{"compound": "Ta single atom + V_S(top) in free-standing 1T-PtS2 monolayer", "method": "HSE06+rVV10 on r²SCAN+rVV10 geometries", "remark": "the same calculation in r2SCAN+rVV10 missed its lab check; a lower state that displaces an atom of the sheet isn't counted; a site away from the opening is lower", "binding energy (at its deepest site, against the free atom, positive if bound) [eV]": 8.03}
{"compound": "iridium", "space_group": "Fm-3m", "system": "interstitial C paired with interstitial N, 108-site supercell, 3.36 Å apart, sharing 1 host neighbour, C beside 6 Ir, N beside 4 Ir", "method": "DFT (r2SCAN)", "remark": "not checked against measurements; may not be converged with the cell's size", "binding energy (positive if they attract) [eV]": -0.186}
{"compound": "molybdenum", "space_group": "Im-3m", "system": "Al on one Mo site paired with F displaced from the center of a second, vacant Mo site, 108-site supercell, 3.77 Å apart, on lattice sites 4.46 Å apart, sharing 2 host neighbours, F beside 5 Mo", "method": "DFT (r2SCAN)", "remark": "this method missed its lab check on indium's pairs in Cu and Ag; may include binding to the vacancy beside F; may not be converged with the k-mesh", "binding energy (positive if they attract) [eV]": 0.006}
{"compound": "one Nb atom on free-standing monolayer 1H-MoSe2 with two Se vacancies, one in each face and as close as they can be", "method": "rev-vdW-DF2 on r²SCAN+rVV10 geometries", "remark": "the same calculation in r2SCAN+rVV10 missed its lab check", "binding energy (at its deepest site, against the free atom, positive if bound) [eV]": 5.97, "energy relative to the free atom (at the transition state for passing through) [eV]": -3.75, "energy relative to an adatom on the pristine sheet (at its deepest site) [eV]": -3.51, "energy relative to an adatom on the pristine sheet (at the transition state for passing through) [eV]": -1.29}
{"compound": "lone niobium adatom on suspended monolayer 1H-WSe2 with a tungsten monovacancy", "method": "RPBE on r²SCAN+rVV10 geometries", "remark": "the same calculation in r2SCAN+rVV10 missed its lab check", "binding energy (at its deepest site, against the free atom, positive if bound) [eV]": 12.22, "energy relative to the free atom (at the transition state for passing through) [eV]": -4.53, "energy relative to an adatom on the pristine sheet (at its deepest site) [eV]": -10.99, "energy relative to an adatom on the pristine sheet (at the transition state for passing through) [eV]": -3.30}
{"compound": "Mo single atom + V_S(top) in free-standing 1T-PtS2 monolayer", "method": "r²SCAN+rVV10", "remark": "this method missed its lab check; a lower state that displaces an atom of the sheet isn't counted", "binding energy (at its deepest site, against the free atom, positive if bound) [eV]": 4.09, "energy relative to bulk Mo (at its deepest site) [eV]": 1.91, "energy relative to an adatom on the pristine sheet (at its deepest site) [eV]": -2.17}
{"compound": "single Ca atom on free-standing ML 1H-MoS2 with one empty S column", "method": "HSE06+rVV10 on r²SCAN+rVV10 geometries", "remark": "the same calculation in r2SCAN+rVV10 missed its lab check", "binding energy (at its deepest site, against the free atom, positive if bound) [eV]": 3.82, "energy relative to the free atom (at the transition state for passing through) [eV]": 1.76, "energy relative to an adatom on the pristine sheet (at its deepest site) [eV]": -2.28, "energy relative to an adatom on the pristine sheet (at the transition state for passing through) [eV]": 3.30}
{"compound": "copper", "space_group": "Fm-3m", "system": "Ru_Cu-B_i pair, 108-site supercell", "method": "DFT (r2SCAN)", "remark": "not checked against measurements; the lone B has another site of nearly the same energy", "binding energy (of the most stable configuration found, positive if they attract) [eV]": 0.862}
{"compound": "one Br atom on free-standing monolayer h-BN with a four-atom hole (one N and its three neighbours) whose 6 rim atoms are replaced by O", "method": "r²SCAN+rVV10", "remark": "barely checked against measurements; a site away from the opening is lower", "binding energy (at its deepest site, against the free atom, positive if bound) [eV]": 0.32, "energy relative to ½ Br2 (at its deepest site) [eV]": 0.84, "energy relative to an adatom on the pristine sheet (at its deepest site) [eV]": 0.20}
{"compound": "one S atom on free-standing monolayer h-BN with a divacancy", "method": "HSE06-D3(BJ) on r²SCAN+rVV10 geometries", "remark": "barely checked against measurements", "binding energy (at its deepest site, against the free atom, positive if bound) [eV]": 6.88, "energy relative to an adatom on the pristine sheet (at its deepest site) [eV]": -6.11}
{"compound": "Fe single atom on suspended monolayer h-BN containing a four-atom vacancy cluster (B + 3 nearest neighbours)", "method": "RPBE on r²SCAN+rVV10 geometries", "remark": "the same calculation in r2SCAN+rVV10 missed its lab check", "binding energy (at its deepest site, against the free atom, positive if bound) [eV]": 2.12, "energy relative to an adatom on the pristine sheet (at its deepest site) [eV]": -2.27}
{"compound": "one Zr atom on free-standing monolayer 1H-WS2 with a vacancy of one W and three of its S neighbours (cut from the upper face)", "method": "rev-vdW-DF2 on r²SCAN+rVV10 geometries", "remark": "the same calculation in r2SCAN+rVV10 missed its lab check", "binding energy (at its deepest site, against the free atom, positive if bound) [eV]": 8.61, "energy relative to an adatom on the pristine sheet (at its deepest site) [eV]": -6.11}
{"compound": "single Sb atom on free-standing ML 1H-NbS2 with one empty S column", "method": "r²SCAN+rVV10 on rev-vdW-DF2 geometries", "remark": "this method missed its lab check; noisy, as this method makes the sheet falsely magnetic", "binding energy (at its deepest site, against the free atom, positive if bound) [eV]": 3.03, "energy relative to the free atom (at the transition state for passing through) [eV]": -1.92, "energy relative to an adatom on the pristine sheet (at its deepest site) [eV]": -0.74, "energy relative to an adatom on the pristine sheet (at the transition state for passing through) [eV]": 0.37}
{"compound": "lone gold adatom on suspended monolayer 1H-TaS2 with a tantalum monovacancy", "method": "r²SCAN+rVV10 on rev-vdW-DF2 geometries", "remark": "this method missed its lab check; noisy, as this method makes the sheet falsely magnetic", "binding energy (at its deepest site, against the free atom, positive if bound) [eV]": 5.17, "energy relative to the free atom (at the transition state for passing through) [eV]": -3.62, "energy relative to an adatom on the pristine sheet (at its deepest site) [eV]": -3.47, "energy relative to an adatom on the pristine sheet (at the transition state for passing through) [eV]": -1.92}
{"compound": "single Rh atom on freestanding h-BN monolayer with a 21.8° tilt grain boundary of pentagon-heptagon (5-7) pairs containing B-B bonds", "method": "RPBE on r²SCAN+rVV10 geometries", "remark": "the same calculation in r2SCAN+rVV10 missed its lab check", "binding energy (at its deepest site, against the free atom, positive if bound) [eV]": 2.13, "energy relative to the free atom (at the transition state for passing through) [eV]": 1.02, "energy relative to an adatom on the pristine sheet (at its deepest site) [eV]": -1.53, "energy relative to an adatom on the pristine sheet (at the transition state for passing through) [eV]": 1.62}
{"compound": "lone Cl atom on a single substrate-free layer of pristine 2D h-BN", "method": "rev-vdW-DF2 on r²SCAN+rVV10 geometries", "remark": "barely checked against measurements", "binding energy (at its deepest site, against the free atom, positive if bound) [eV]": 0.74, "energy relative to ½ Cl2 (at its deepest site) [eV]": 0.67}
{"compound": "lone Re atom on a substrate-free pristine 1H-MoSe2 single layer", "method": "r²SCAN+rVV10", "remark": "this method missed its lab check; a second code binds it more weakly", "binding energy (at its deepest site, against the free atom, positive if bound) [eV]": 2.51, "energy relative to the free atom (at the transition state for passing through) [eV]": -1.27}
{"compound": "one Ca adatom on free-standing graphene with a V2(H)4 divacancy, i.e. one H bonded to each of the 4 rim atoms", "method": "RPBE on r²SCAN+rVV10 geometries", "remark": "the same calculation in r2SCAN+rVV10 missed its lab check", "binding energy (at its deepest site, against the free atom, positive if bound) [eV]": 0.76, "energy relative to the free atom (at the transition state for passing through) [eV]": 1.10, "energy relative to an adatom on the pristine sheet (at its deepest site) [eV]": -0.40, "energy relative to an adatom on the pristine sheet (at the transition state for passing through) [eV]": 1.45}
{"compound": "single Sb atom on free-standing ML 1H-WS2 with one empty S column", "method": "RPBE on r²SCAN+rVV10 geometries", "remark": "the same calculation in r2SCAN+rVV10 missed its lab check; a lower state that displaces an atom of the sheet isn't counted", "binding energy (at its deepest site, against the free atom, positive if bound) [eV]": 1.80, "energy relative to an adatom on the pristine sheet (at its deepest site) [eV]": -1.89}
{"compound": "single Na atom on free-standing ML 1H-MoTe2 with one empty Te column", "method": "HSE06+rVV10 on r²SCAN+rVV10 geometries", "remark": "the same calculation in r2SCAN+rVV10 missed its lab check", "binding energy (at its deepest site, against the free atom, positive if bound) [eV]": 2.24, "energy relative to the free atom (at the transition state for passing through) [eV]": -0.95, "energy relative to an adatom on the pristine sheet (at its deepest site) [eV]": -1.07, "energy relative to an adatom on the pristine sheet (at the transition state for passing through) [eV]": 0.22}
{"compound": "Al single atom + V_S(top) in free-standing 1T-PtS2 monolayer", "method": "rev-vdW-DF2 on r²SCAN+rVV10 geometries", "remark": "the same calculation in r2SCAN+rVV10 missed its lab check; a lower state that displaces an atom of the sheet isn't counted", "binding energy (at its deepest site, against the free atom, positive if bound) [eV]": 3.66, "energy relative to an adatom on the pristine sheet (at its deepest site) [eV]": -1.94}
{"compound": "one Mg adatom on a free-standing one-layer h-BN sheet with a single B vacancy whose 3 rim atoms are O in place of the host atoms", "method": "rev-vdW-DF2 on r²SCAN+rVV10 geometries", "remark": "the same calculation in r2SCAN+rVV10 missed its lab check", "binding energy (at its deepest site, against the free atom, positive if bound) [eV]": 0.17, "energy relative to the free atom (at the transition state for passing through) [eV]": 2.53, "energy relative to an adatom on the pristine sheet (at its deepest site) [eV]": -0.02, "energy relative to an adatom on the pristine sheet (at the transition state for passing through) [eV]": 2.68}
{"compound": "one Ga adatom on a free-standing one-layer h-BN sheet with a single B vacancy whose 3 rim atoms are O in place of the host atoms", "method": "RPBE on r²SCAN+rVV10 geometries", "remark": "the same calculation in r2SCAN+rVV10 missed its lab check", "binding energy (at its deepest site, against the free atom, positive if bound) [eV]": -0.03, "energy relative to the free atom (at the transition state for passing through) [eV]": 3.31, "energy relative to an adatom on the pristine sheet (at its deepest site) [eV]": -0.04, "energy relative to an adatom on the pristine sheet (at the transition state for passing through) [eV]": 3.24}
{"compound": "one Cr atom on free-standing monolayer h-BN with a six-atom hole (one ring)", "method": "HSE06+rVV10 on r²SCAN+rVV10 geometries", "remark": "the same calculation in r2SCAN+rVV10 missed its lab check", "binding energy (at its deepest site, against the free atom, positive if bound) [eV]": 4.39, "energy relative to an adatom on the pristine sheet (at its deepest site) [eV]": -4.20}
{"compound": "Mn single atom + V_Se(top) in free-standing 1T-PtSe2 monolayer", "method": "RPBE on r²SCAN+rVV10 geometries", "remark": "the same calculation in r2SCAN+rVV10 missed its lab check", "binding energy (at its deepest site, against the free atom, positive if bound) [eV]": 3.32, "energy relative to an adatom on the pristine sheet (at its deepest site) [eV]": -1.89}
{"compound": "single Ca atom on freestanding monolayer 1H-WS2 with one W and three adjacent S atoms removed from the upper face", "method": "r²SCAN+rVV10", "remark": "this method missed its lab check", "binding energy (at its deepest site, against the free atom, positive if bound) [eV]": 4.22, "energy relative to the free atom (at the transition state for passing through) [eV]": -3.02, "energy relative to bulk Ca (at its deepest site) [eV]": -1.98, "energy relative to bulk Ca (at the transition state for passing through) [eV]": -0.78, "energy relative to an adatom on the pristine sheet (at its deepest site) [eV]": -3.01, "energy relative to an adatom on the pristine sheet (at the transition state for passing through) [eV]": -1.81}
{"compound": "Na (single atom) / pristine free-standing graphene", "method": "RPBE on r²SCAN+rVV10 geometries", "remark": "the same calculation in r2SCAN+rVV10 missed its lab check; may not be converged", "binding energy (at its deepest site, against the free atom, positive if bound) [eV]": 0.44, "energy relative to the free atom (at the transition state for passing through) [eV]": 11.83}
{"compound": "single Cl atom on freestanding graphene with one N-substituted nanopore (six-carbon ring removed, all 6 rim C atoms replaced)", "method": "r²SCAN+rVV10", "remark": "barely checked against measurements", "binding energy (at its deepest site, against the free atom, positive if bound) [eV]": 0.59, "energy relative to ½ Cl2 (at its deepest site) [eV]": 0.70}
{"compound": "Ni single atom + V_S(top) in free-standing 1T-ZrS2 monolayer", "method": "HSE06+rVV10 on r²SCAN+rVV10 geometries", "remark": "the same calculation in r2SCAN+rVV10 missed its lab check", "binding energy (at its deepest site, against the free atom, positive if bound) [eV]": 3.85, "energy relative to the free atom (at the transition state for passing through) [eV]": -1.89, "energy relative to an adatom on the pristine sheet (at its deepest site) [eV]": -0.28, "energy relative to an adatom on the pristine sheet (at the transition state for passing through) [eV]": 1.68}
{"compound": "Ag", "space_group": "Fm-3m", "system": "In-Pt pair (In on Ag's site and Pt on Ag's site), 108-site supercell", "method": "DFT (r2SCAN)", "remark": "this method missed its lab check on indium's pairs in Cu and Ag", "binding energy (of the most stable configuration found, positive if they attract) [eV]": 0.124}
{"compound": "Au single atom + V_Se(top) in free-standing 1T-HfSe2 monolayer", "method": "HSE06+rVV10 on r²SCAN+rVV10 geometries", "remark": "the same calculation in r2SCAN+rVV10 missed its lab check", "binding energy (at its deepest site, against the free atom, positive if bound) [eV]": 4.53, "energy relative to the free atom (at the transition state for passing through) [eV]": -0.74, "energy relative to an adatom on the pristine sheet (at its deepest site) [eV]": -3.30, "energy relative to an adatom on the pristine sheet (at the transition state for passing through) [eV]": 0.50}
{"compound": "aluminium", "space_group": "Fm-3m", "system": "W_Al-N_i pair, 108-site supercell, 2.08 Å apart, sharing no host neighbours, N beside 3 Al", "method": "DFT (r2SCAN)", "remark": "not checked against measurements; the interaction reaches far, so further shells and periodic images may matter", "binding energy (positive if they attract) [eV]": -0.813}